| crystal | space group | case | functional | remark | result |
|---|---|---|---|---|---|
| ordered Ge0.25Si0.75 | P-4m2 | point defect Cr(Si), ordered alloy, Wyckoff 2g, site coordination 2 Si + 2 Ge, d_avg = 2.38 Å | DD-RSH-CAM | this method missed its lab check | highest thermodynamically stable charge state 0.00 e; minimum stable charge q_min -1 e |
| clean Mo(110) | - | MoCl5 adsorbed on a full inhibitor layer of ethanethiol (bound by EtSH → C2H5S* + ½ H2; 5.9 per nm²), less one molecule per cell,, 1.54 nm² supercell | r2SCAN+rVV10 | the inhibitors move aside, over an unknown barrier | d_min(Cl_molecule–Mo_surface) 2.41 Å; shortest Mo–S distance between the molecule and an inhibitor (Mo in the molecule, S in the inhibitor) 2.47 Å; z-position of the precursor Mo relative to the top heavy atom of the undisturbed layer -1.9 Å; Bader charge of the adsorbate -1.71 e |
| Al(CH3CH(CH2)CH3)2(N(CH3)2) adsorbed on Al-terminated Al3Ta(110) | - | - | rev-vdW-DF2 | - | aluminum–nitrogen bond length in the adsorbate 2.02 Å; longest C-N bond length in the adsorbate 1.48 Å |
| TiCl2(H2O)4⁺ (aq) | - | six-coordinate octahedral, total spin 1/2 | ωB97M-V/SMD//B3LYP-D4 with no outer waters | - | HOMO level -9.010 eV; LUMO eigenvalue (state may have diffuse character) -0.010 eV; ΔG_solv (implicit solvent) -438.7 kJ/mol; dipole moment μ about the centre of mass 19.01 D |
| alpha-Si3N4 | - | point defect As(N), Wyckoff position 6c, coordinated by 3 Si at an average distance of 1.73 Å | DD-RSH-CAM | this charge state isn't settled | shortest As–Si separation, defect charge 0 2.15 Å; Δr(As) from the lattice site, q = 0 0.77 Å; shortest As–Si separation, defect charge -2 2.16 Å; Δr(As) from the lattice site, q = -2 0.60 Å; shortest As–Si separation, defect charge -4 2.34 Å; Δr(As) from the lattice site, q = -4 2.04 Å |
| gaseous HfCl3(OiPr) | - | name: trichloro(isopropoxo)hafnium | binary-encounter-Bethe (BEB) theory on Hartree-Fock orbitals with an ωB97M-V threshold | not checked against measurements; Hartree-Fock's electronic state may differ from DFT's | rate coefficient for ionization by electron impact (Maxwell–Boltzmann distribution, k_BT_e = 2 eV) 3.1e-16 m³/s; rate coefficient for ionization by electron impact (Maxwell–Boltzmann distribution, k_BT_e = 3 eV) 3.2e-15 m³/s; rate coefficient for ionization by electron impact (Maxwell–Boltzmann distribution, k_BT_e = 5 eV) 2.5e-14 m³/s; rate coefficient for ionization by electron impact (Maxwell–Boltzmann distribution, k_BT_e = 10 eV) 1.4e-13 m³/s |
| oxygen vacancy complexed with NH in the vicinity of the SiO2/InGaZnO4 interface (both amorphous, model 2) | - | d_int = 1.3 Å (in a-InGaZnO4, from interface #2) | HSE06 | one site in one model; shallow levels aren't counted; the passivant doesn't stay bonded at the defect; includes a wider rearrangement of the stack; its depth differs with its charge | preferred charge state for a Fermi level at the valence band top of amorphous InGaZnO4 4 e; thermodynamically stable charge state for E_F at the a-InGaZnO4 CBM 0.00 e |
| Br-substituted, OH-terminated amorphous Al2O3 (rearranged, 3.6 OH nm⁻² replaced) | - | reaction OH(surface) + 1/2 Br2(g) → Br(surface) + 1/2 O2(g) + 1/2 H2(g), 1.11 nm² surface cell | rev-vdW-DF2//r2SCAN+rVV10 | not checked against measurements; a rebuilt layer, which a real surface needn't reach; one patch of a glass that a learned potential made | mean energy of reaction for building up this coverage from zero 1.90 eV |
| SnNi2Hf2 | P4/mbm | - | TASK | not checked against measurements; the lattice has imaginary phonons at 295 K in one or more functionals | ballistic conductance per unit area across the (001) plane 0.703 ×10¹⁵ S/m²; ballistic conductance per unit area across the (100) plane 0.242 ×10¹⁵ S/m²; ballistic conductance per unit area across the (110) plane 0.234 ×10¹⁵ S/m²; ballistic conductance per unit area across the (101) plane 0.650 ×10¹⁵ S/m²; ballistic conductance per unit area across the (111) plane 0.609 ×10¹⁵ S/m²; orientation-averaged ballistic conductance per unit area 0.437 ×10¹⁵ S/m² |
| rock salt Ga0.75Sc0.25N with In on 12.5% of the cation sites | - | stress-free, one quasi-random Ga30Sc12In6N48 cell | r²SCAN | not checked against measurements | a-axis lattice constant 4.360 Å |
| single Mo adatom on Ru(0001) covered by one pseudomorphic Au layer | - | - | PBEsol | the same calculation in r2SCAN+rVV10 missed its lab check on metal adatoms; the added element's arrangement is assumed | atomic adsorption energy with respect to the isolated atom (negative means binding) -2.490 eV |
| SiH(SiH3)2-SiH3 + CH3CO3H reaction (aqueous Si-Si oxidation, cluster model of Si) | - | 3 extra explicit waters, c(etchant) = 1 mol/L, oxidation in one step | r2SCAN-D4/SMD//B3LYP-D4 | this method missed its lab check; the change with temperature is unreliable | common logarithm of the transition-state theory (TST) rate per bond per second in 1 molar etchant at 80 °C 1.4 |
| one W atom on free-standing monolayer 1H-MoS2 with a vacancy of one Mo and all its six S neighbours | - | where it lands | r2SCAN+rVV10 | - | Q_B(W) 0.41 e; Hirshfeld spin population of W, N↑ − N↓ 0.40 μ_B; M_tot 2 μ_B; minimum W–S distance 2.27 Å; minimum W–Mo distance 2.67 Å |
| a single Ru adatom on W(110) with Mo in a quarter of its top layer | - | - | r2SCAN+rVV10 | the added element's arrangement is assumed | shortest interatomic distance to W at the equilibrium adsorption site (lowest in energy) 2.40 Å; h_ad at the global-minimum site (zero at the clean surface's outermost atom) 1.78 Å; Bader charge q in the most favorable site -0.65 e; adatom local spin magnetic moment, magnitude, by Hirshfeld analysis at the energetically most favorable site 0.00 μ_B |
| reaction cyclo[CH2CH2CH2CH2CH2]* → cyclo[CH2CH2CH2CH2CH]* + H* on Mo/N-terminated β-Mo2N(001) | - | - | rev-vdW-DF2 | this method missed its lab check | intrinsic activation energy of the surface step, from the adsorbed reactant 0.69 eV; saddle-point energy with respect to the gaseous reactant 0.06 eV |
| Pt | Fm-3m | shear plane (111), shear direction [1-10], remaining stresses zero | PBEsol | sensitive to the electronic smearing | shear stress (true) at 7% applied shear strain 1.95 GPa; shear stress (true) at 10.5% applied shear strain 1.14 GPa |